Compound, Case, Functional, Remark, Result
amorphous Ga-Zn oxide (Ga:Zn = 1:1), "O atom (neighbours Ga at 1.83 Å (which has 4 O), Zn at 1.93 Å (4 O), Zn at 1.97 Å (5 O)), defect-free, quenched sample 1, 1 eV broadening, energy scale calibrated to ZnO's measured peak", LAK with a full core hole on r2SCAN geometries, not checked against measurements; a learned potential made the glass, "σ_peak (O K-edge absorption, 1st of 2 peaks) 1.26 Mb; σ_peak (O K-edge, 2nd of 2 peaks) 0.86 Mb"
"a-InGaZnO4 (low density, 4.75 g/cc)", "O atom (neighbours Ga at 1.94 Å (which has 4 O), Zn at 2.00 Å (4 O), In at 2.17 Å (5 O), In at 2.25 Å (5 O); 1.8 Å from the defect) at an O vacancy (charge +2; the missing O was bonded to 2 In and 1 Ga; nearest metals Ga at 1.7 Å, In at 2.5 Å, In at 2.7 Å, Zn at 3.1 Å and In at 3.4 Å), broadened by 1 eV, energy scale aligned to the experimental peak of ZnO", r2SCAN with a full core hole, not checked against measurements; a learned potential made the glass, "σ_peak (O K-edge absorption, 1st of 3 peaks) 1.08 Mb; σ_peak (O K-edge, 2nd of 3 peaks) 0.86 Mb; O K-edge XAS peak height (absolute cross section, 3rd of 3 peaks) 0.45 Mb"
"In-Ga-Zn oxide (amorphous, 3:2:1 metal atomic ratio)", "O atom (neighbours Ga at 1.83 Å (which has 3 O), Ga at 1.88 Å (4 O), Zn at 2.01 Å (4 O); 1.74 Å from the defect) at an O vacancy (charge 0; the missing O was bonded to 1 In, 1 Ga and 1 Zn; nearest metals Zn at 2.1 Å, In at 2.3 Å, Ga at 2.5 Å, Ga at 2.6 Å and Zn at 3.2 Å), broadened by 1 eV, energy scale aligned to the experimental peak of ZnO", r2SCAN with half a core hole, not checked against measurements; a learned potential made the glass, "σ_peak (O K-edge absorption, 1st of 4 peaks) 1.08 Mb; σ_peak (O K-edge, 2nd of 4 peaks) 0.74 Mb; O K-edge XAS peak height (absolute cross section, 3rd of 4 peaks) 0.61 Mb; peak absorption cross section σ_peak at the oxygen K edge (4th peak out of 4) 0.60 Mb"
amorphous ternary oxide containing gallium and zinc in a mole ratio of 2 to 1, "O atom (neighbours Ga at 1.83 Å (which has 4 O), Ga at 1.85 Å (4 O), Zn at 1.97 Å (4 O)), undefected host, quenched structure no. 5, broadening width 1 eV, energies corrected to reproduce the experimental peak in ZnO", r2SCAN with half a core hole, not checked against measurements; a learned potential made the glass, O K-edge peak absorption cross section (single peak) 1.28 Mb
amorphous ternary oxide containing indium and gallium in a mole ratio of 2 to 1, "O atom (neighbours Ga at 2.08 Å (which has 5 O), In at 2.14 Å (6 O), In at 2.19 Å (6 O), In at 2.22 Å (6 O)), undefected host, quenched structure no. 6, broadening width 1 eV, energies corrected to reproduce the experimental peak in ZnO", r2SCAN with a full core hole, not checked against measurements; a learned potential made the glass, "σ_peak (O K-edge absorption, 1st of 3 peaks) 1.32 Mb; σ_peak (O K-edge, 2nd of 3 peaks) 0.85 Mb; O K-edge XAS peak height (absolute cross section, 3rd of 3 peaks) 0.36 Mb"
amorphous ternary oxide containing indium and zinc in a mole ratio of 2 to 1, "O atom (neighbours Zn at 2.02 Å (which has 4 O), In at 2.06 Å (5 O), In at 2.16 Å (4 O), In at 2.24 Å (6 O)), undefected host, quenched structure no. 1, broadening width 1 eV, energies corrected to reproduce the experimental peak in ZnO", r2SCAN with a full core hole, not checked against measurements; a learned potential made the glass, "σ_peak (O K-edge absorption, 1st of 3 peaks) 0.66 Mb; σ_peak (O K-edge, 2nd of 3 peaks) 1.17 Mb; O K-edge XAS peak height (absolute cross section, 3rd of 3 peaks) 0.78 Mb"